Computed values

Formula; Symmetry; Functional; Shear modulus [GPa]; Young's modulus [GPa]; lab value
Bi8Al15AgAs8; No. 5; r2SCAN+rVV10; 24; 63; -
AlZn3Rh4; No. 123; r2SCAN meta-GGA; 96; 248; -
Mn2AlCr3S8; R-3m; r2SCAN meta-GGA; 38; 101; -
BeTa4B3; No. 25; r2SCAN meta-GGA; 213; 509; -
Cu2TiZr3; No. 99; r2SCAN meta-GGA; 49; 129; -
Al24Ti7Sc; No. 123; r2SCAN meta-GGA; 92; 217; -
GaInAg2Te2Se2; No. 5; r2SCAN+rVV10; 14; 39; -
Co4ThHo; No. 216; r2SCAN meta-GGA; 44; 117; -
Ir2Ac4Cl; No. 166; r2SCAN+D4; 16; 43; -
Mg3Ni2Si2; Immm; r2SCAN meta-GGA; 41; 105; -
Ge5Te6; No. 166; r2SCAN+rVV10; 10; 29; -
Nd3BiO6; Ia-3; r2SCAN meta-GGA; 48; 129; -
Mg2SCl2; No. 164; r2SCAN+rVV10; 20; 50; -
Hg5Te4Se; No. 156; r2SCAN+rVV10; 12; 33; -
AgCrS2O8; No. 12; r2SCAN meta-GGA; 28; 71; -
HoBa2Cl7; No. 14; r2SCAN meta-GGA; 15; 39; -
EuCa3O4; No. 166; r2SCAN+rVV10; 79; 193; -
Zr3Ru; P4/mmm; r2SCAN meta-GGA; 59; 152; -
YCu2O4; C2/c; r2SCAN meta-GGA; 71; 188; -
MgBa4Si2N6; No. 70; r2SCAN+rVV10; 32; 86; -
Ga6Se7; No. 11; r2SCAN+rVV10; 13; 33; -
TiCd4Ag8Si3Te8Se8; No. 5; r2SCAN+rVV10; 12; 33; -
Sc2AsS; No. 194; r2SCAN meta-GGA; 63; 155; -
Li4MgSi; P-3m1; r2SCAN meta-GGA; 23; 55; -
Ga4Mn3; No. 12; r2SCAN meta-GGA; 39; 100; -
GdMg2Co; Cmcm; r2SCAN meta-GGA; 22; 58; -
alpha-Tl; -; r2SCAN+rVV10; 6; 18; shear modulus = 2.8 GPa (hexagonal), Young's modulus = 7.9 GPa (293 K, low reliability)
ZnSc3O; No. 221; r2SCAN+rVV10; 86; 204; -
GaPd2; No. 62; r2SCAN meta-GGA; 48; 132; -
ScGaP2O8; No. 26; r2SCAN+U; 46; 107; -
InCoHf2; No. 12; r2SCAN+rVV10; 51; 133; -
GeSiSe4; I-4; r2SCAN meta-GGA; 15; 37; -